Simulation summary

1. perovskite LaAlO3, (001) film at -3% biaxial strain, space group I4/mcm, pseudocubic axes a ≤ b, single domain at 0 K and fixed strain: DFT (PBEsol) (remark: not checked against measurements) permittivity between fields of ±1 MV/cm (normal to the film) 30.2, polarization induced by 1 MV/cm (normal to the film) 2.58 μC/cm², energy density stored at 1 MV/cm (normal to the film) 1.29 J/cm³
2. a-InGaZnO4 (cooling rate 270 K/ps), O atom (bonded to 1 Ga and 3 Zn; 2.84 Å from the defect) at an O vacancy holding one H (charge -1; as H on metal; the missing O was bonded to 2 In and 2 Zn; nearest metals Zn at 1.7 Å, Zn at 1.9 Å, In at 2.7 Å, In at 2.7 Å and Ga at 3.2 Å): DFT (r2SCAN) (remark: such values missed their lab check; a learned potential made the glass; metals trap two of the electrons, and in HSE06 such forms are almost never as stable as charge +1; includes a lasting rearrangement of the glass; the sign means little, as η is near 1) quadrupole coupling C_Q of ¹⁷O 3.05 MHz, field-gradient asymmetry η 0.94
3. polar orthorhombic (Pca21) ZrO2 with Sc on 6.25% of the cation sites and compensating vacancies on 1.56% of the O sites, (001) film at -1% biaxial strain, one quasi-random Zr30Sc2O63 cell, lowest unconstrained path found for polarization reversal in 32 formula units: r2SCAN+rVV10 (remark: not checked against measurements; the path passes a structure below both polar states) switching barrier 28.5 meV per formula unit
4. bond scission of adsorbed SiH2(CH3)2 that gives SiH(CH3)2* and H* on copper (111): harmonic transition-state theory on RPBE//rev-vdW-DF2 log10 of the backward rate constant in s⁻¹ (300 °C, per site at unit coverages) 9.6, log10 of the reaction probability per collision from the gas (300 °C) -7.6
5. amorphous multicomponent oxide with In, Ga and Zn cations in a mole ratio of 1:3:6, Zn atom (bonded to 4 O at 1.93 to 2.01 Å), defect-free, quenched sample 2: LAK on r2SCAN geometries (remark: such values missed their lab check; a learned potential made the glass) quadrupole coupling C_Q of ⁶⁷Zn 29.9 MHz
6. bare W(110), tetrakis(tert-butoxo)hafnium adsorbed on a full inhibitor layer of 3-hexyne (bound by hexyne → C6H9* + ½ H2; 3.4 per nm²), 1.48 nm² cell: rev-vdW-DF2//r2SCAN+rVV10 (remark: not checked against measurements) molecular adsorption energy (negative if bound) -0.72 eV
7. freestanding (001)-oriented tetragonal HfO2 (P42/nmc) thin film with a thickness of 8 cation layers, indexed on a 3.6 × 3.6 × 5.2 Å cell, with 2 H2O taken up on each face per 25 Å² cell: r2SCAN on r2SCAN+rVV10 geometries (remark: not checked against measurements; it may have no barrier to the lower form; sensitive to the arrangement of H; only metastable) magnitude of the difference between its faces' vacuum levels 0.00 eV
8. amorphous multicomponent oxide with In, Ga and Zn cations in a mole ratio of 2:1:2, Zn atom (with a share of the trapped electrons; neighbours O at 2.01 and 2.02 Å; nearest metal In at 2.87 Å; 1.52 Å from the defect) at an O vacancy (charge 0; the missing O was bonded to 2 In, 1 Ga and 1 Zn; nearest metals Zn at 1.5 Å, In at 1.9 Å, Ga at 2.5 Å, In at 2.6 Å and Zn at 3.1 Å): DFT (r2SCAN) (remark: a learned potential made the glass) gain of s electrons in the atom's sphere (relative to the same atom without the defect) 0.09
9. CH3CNCH3 on Ru(10-11): r2SCAN+rVV10//rev-vdW-DF2 (remark: the same calculation in rev-vdW-DF2 missed its lab check) formation energy (against CH4(g), NH3(g) and H2(g)) 1.46 eV
10. gas-phase ion-pair formation e⁻ + Ir(hfac)(cod) → Ir(cod)⁺ + hfac⁻ + e⁻, cod: 1,5-cyclooctadiene, hfac: hexafluoroacetylacetonato: PBE0-D3(BJ)//ωB97X-D3(BJ) (remark: not checked against measurements) thermochemical threshold energy at 0 K 7.19 eV
11. bare Mo(110) surface, bis(ethylbenzene)molybdenum adsorbed on a full inhibitor layer of (dimethylamino)trimethylsilane (bound by SiMe3(NMe2) → SiC5H14N* + ½ H2; 2.0 per nm²), less one molecule per cell,, 1.54 nm² cell: optB88-vdW//r2SCAN+rVV10 (remark: not checked against measurements; a structure isn't fully relaxed) molecular adsorption energy (negative if bound) -2.87 eV
12. electron-attachment-induced fragmentation of vapor-phase C5F12 into CF3CFCF2CF2CF3⁻ and neutral F, parent molecule: perfluoropentane: PBE0-D3(BJ)//ωB97X-D3(BJ) (remark: not checked against measurements) thermochemical threshold energy at 0 K 2.14 eV
13. dissociation of InHCl2⁻ into InCl2 and H⁻ in the gas phase: ωB97M-V//ωB97X-D3(BJ) (remark: not checked against measurements) dissociation energy at 0 K 3.83 eV
14. amorphous multicomponent oxide with In, Ga and Zn cations in a mole ratio of 3:1:2, Zn atom (bonded to 4 O; 3.72 Å from the defect) at an O vacancy (charge 0; the missing O was bonded to 1 In, 1 Ga and 2 Zn; nearest metals Ga at 1.8 Å, Zn at 1.9 Å, Zn at 2.4 Å, In at 2.5 Å and In at 3.4 Å): DFT (r2SCAN) (remark: such values missed their lab check; a learned potential made the glass) quadrupole coupling C_Q of ⁶⁷Zn -27.8 MHz, field-gradient asymmetry η 0.68
15. near-interface Si dangling bond with two O and one Si back-bonds at SiO2 on Si(110), 1.4 Å into the amorphous SiO2 from interface 1, total charge 0, reaction: Si-H → bare Si + H on a nearby anion: HSE06 + transition-state theory with a kT/h prefactor (remark: one path at one site in one model; this method missed its lab check) log10 of the zero-point-corrected forward rate per second (at 125 °C) -29.6, log10 of the zero-point-corrected forward rate per second (at 400 °C) -12.0, log10 of the zero-point-corrected reverse rate per second (at 125 °C) 3.2, log10 of the zero-point-corrected reverse rate per second (at 400 °C) 7.4
16. the reaction CCF3* → CCF2* + F* on Ir(111): optB88-vdW//rev-vdW-DF2 (remark: not checked against measurements) reaction energy (each species adsorbed separately) 0.47 eV